Mg2Pb2SSe3 in P3m1 by GGA-PBEsol => hole mass (harmonic mean over directions) 0.563 m_e
ZnSiSb2 in I-42d by r2SCAN meta-GGA => hole mass (harmonic mean over directions) 0.124 m_e